Computed values

We ran r2SCAN+rVV10 on Ge3I8Sn (R-3m) and found that its nearest-neighbour Ge–I distance is 3.01 Å and its nearest-neighbour Sn–I distance is 3.14 Å. We ran r2SCAN+rVV10 on Ce2CuKSe4 (Cmcm) and found that its nearest-neighbour Cu–Se distance is 2.45 Å, its nearest-neighbour Ce–Se distance is 2.90 Å and its nearest-neighbour K–Se distance is 3.29 Å. When C15H9N3O2 (P-1) is calculated with r2SCAN+rVV10, the nearest-neighbour H–N distance is 1.03 Å, the nearest-neighbour C–H distance is 1.08 Å, the nearest-neighbour C–O distance is 1.21 Å, the nearest-neighbour C–N distance is 1.30 Å and the smallest carbon–carbon separation d_min is 1.38 Å. We ran r2SCAN+U on Al2Ba2CuF14Mn (C2/c) and found that its nearest-neighbour Al–F distance is 1.78 Å, its nearest-neighbour Cu–F distance is 1.89 Å, its nearest-neighbour Mn–F distance is 2.12 Å and its nearest-neighbour Ba–F distance is 2.68 Å. When MnVO3 (P-1) is calculated with r2SCAN+U, the nearest-neighbour V–O distance is 1.79 Å and the nearest-neighbour Mn–O distance is 2.06 Å. When Tl4UPu3Te8 (R-3m) is calculated with r2SCAN+rVV10, the nearest-neighbour U–Te distance is 3.14 Å, the nearest-neighbour Pu–Te distance is 3.15 Å and the nearest-neighbour Tl–Te distance is 3.45 Å. When Ba3Ge3In8 (Immm) is calculated with r2SCAN, the nearest-neighbour In–Ge distance is 2.83 Å, the smallest indium–indium separation d_min is 2.95 Å, the nearest-neighbour Ba–Ge distance is 3.43 Å and the nearest-neighbour Ba–In distance is 3.62 Å. When BFN (Ba2FeNbO6) (P-3m1) is calculated with r2SCAN+U, the nearest-neighbour Nb–O distance is 1.97 Å, the nearest-neighbour Fe–O distance is 1.98 Å and the nearest-neighbour Ba–O distance is 2.80 Å. When rubidium dichromate (Rb2Cr2O7) (C2/c) is calculated with r2SCAN, the nearest-neighbour Cr–O distance is 1.60 Å and the nearest-neighbour Rb–O distance is 2.89 Å. When Br4HoRb (C2/c) is calculated with r2SCAN+rVV10, the nearest-neighbour Ho–Br distance is 2.69 Å and the nearest-neighbour Rb–Br distance is 3.35 Å. We ran r2SCAN on SrAu2 (Imma) and found that its smallest gold–gold separation d_min is 2.77 Å and its nearest-neighbour Sr–Au distance is 3.30 Å. When C6H15ClN2O (P2_1) is calculated with r2SCAN+rVV10, the nearest-neighbour H–N distance is 1.01 Å, the nearest-neighbour C–H distance is 1.09 Å, the nearest-neighbour C–O distance is 1.25 Å and the nearest-neighbour H–Cl distance is 2.08 Å. When Ba5Pd2Zn5 (C2/m) is calculated with r2SCAN, the nearest-neighbour Pd–Zn distance is 2.55 Å, the nearest-neighbour Ba–Zn distance is 3.34 Å and the smallest zinc–zinc separation d_min is 3.38 Å. When CFe14La2 (P4_2/mnm) is calculated with r2SCAN, the nearest-neighbour Fe–C distance is 2.03 Å, the smallest iron–iron separation d_min is 2.42 Å, the nearest-neighbour La–C distance is 2.94 Å and the nearest-neighbour La–Fe distance is 3.07 Å. We ran r2SCAN on Co6IrPt (P-6m2) and found that its smallest cobalt–cobalt separation d_min is 2.48 Å, its nearest-neighbour Co–Ir distance is 2.57 Å and its nearest-neighbour Co–Pt distance is 2.58 Å. When B2Bi24O39 (P1) is calculated with r2SCAN, the nearest-neighbour B–O distance is 1.48 Å and the nearest-neighbour Bi–O distance is 2.07 Å.